| Formula | Symmetry | System | Functional | Result |
|---|---|---|---|---|
| palladium platinum tin sulfide PdPtSn$_{2}$S$_{8}$ | P-1 | +2.4% (100) biaxial strain | rVV10 | frequency of the lowest Γ-point optical mode (negative values denote imaginary frequencies) 69.06 cm-1 |
| Zr2Ru | I4/mmm | - | PET-OMAD-S (machine-learned potential) | frequency of the lowest Γ-point optical mode (negative values denote imaginary frequencies) 157.4 cm-1 |
| zirconium vanadium carbide ZrV$_{2}$C | Cmcm | - | HSE06 | frequency of the lowest Γ-point optical mode (negative values denote imaginary frequencies) 146.4 cm-1 |
| indium gallium arsenide InGaAs$_{2}$ | Cm | +0.75% (001) biaxial strain | PBEsol | frequency of the lowest Γ-point optical mode (negative values denote imaginary frequencies) 39.94 cm-1 |
| S$_{2}$TeZn$_{3}$ | P3m1 | - | PBEsol | frequency of the lowest Γ-point optical mode (negative values denote imaginary frequencies) 44.19 cm-1; Tr(κ$_{L}$)/3 at room temperature 10.09 W/(m·K); lattice thermal conductivity κ$_{⊥}$ (normal to c) at room temperature 10.79 W/(m·K); c-axis lattice thermal conductivity at room temperature 8.676 W/(m·K); κ$_{l}$,avg (300 K, no isotope scattering) 10.52 W/(m·K) |
| Ca2HfZrP4 | P2/m | on the lattice of Sr2HfZrP4 | HSE06 | frequency of the lowest Γ-point optical mode (negative values denote imaginary frequencies) 36.19 cm-1 |
| cadmium zinc selenide CdZnSe$_{2}$ | Pmn2$_{1}$ | - | r2SCAN | frequency of the lowest Γ-point optical mode (negative values denote imaginary frequencies) 35.43 cm-1; Tr(κ$_{L}$)/3 at room temperature 5.243 W/(m·K); κ$_{l}$,avg (300 K, no isotope scattering) 5.353 W/(m·K) |
| CrB-type nickel monoboride | - | strained +6.75% in shear between [100] and [010] | PBEsol | frequency of the lowest Γ-point optical mode (negative values denote imaginary frequencies) 210.1 cm-1 |
| cadmium mercury zinc selenide CdHg$_{3}$Zn$_{4}$Se$_{8}$ | P3m1 | - | r2SCAN | frequency of the lowest Γ-point optical mode (negative values denote imaginary frequencies) 14.35 cm-1 |
| calcium gold magnesium silicide CaAuMgSi$_{2}$ | I-4m2 | - | HSE06 | frequency of the lowest Γ-point optical mode (negative values denote imaginary frequencies) 98.46 cm-1 |
| Cd4Zn2Se2Te3S | P1 | -1% biaxial strain in the (100) plane | Stillinger-Weber (force field) | frequency of the lowest Γ-point optical mode (negative values denote imaginary frequencies) 65.48 cm-1 |
| Ag2Cu | I4/mmm | - | r2SCAN | frequency of the lowest Γ-point optical mode (negative values denote imaginary frequencies) 94.47 cm-1; phonon-limited basal-plane resistivity at room temperature 2.512 μΩ-cm; 300 K lattice-scattering resistivity along c 2.441 μΩ-cm; electron-phonon interaction constant lambda 0.174; electron mean free path (EMFP) at room temperature 34.50 nm |
| Al$_{4}$As$_{3}$P | Pmm2 | - | PBEsol | frequency of the lowest Γ-point optical mode (negative values denote imaginary frequencies) 84.38 cm-1; relative permittivity ε$_{r}$ (electronic contribution, averaged over directions) 9.198; Tr(κ$_{L}$)/3 at room temperature 42.44 W/(m·K); κ$_{l}$,avg (300 K, no isotope scattering) 42.44 W/(m·K); directionally averaged long-wavelength refractive index 3.033 |
| STeW | R3m | -1% (0001) biaxial strain | r²SCAN+D3(BJ) | frequency of the lowest Γ-point optical mode (negative values denote imaginary frequencies) 20.86 cm-1 |
| BeCu2SnTe4 | I-4 | -2.4% uniaxial strain along [100], other dimensions held | PBEsol | frequency of the lowest Γ-point optical mode (negative values denote imaginary frequencies) 53.08 cm-1 |
| Sr2Fe2OS2F2 | I4/mmm | - | PBEsol | frequency of the lowest Γ-point optical mode (negative values denote imaginary frequencies) 73.44 cm-1 |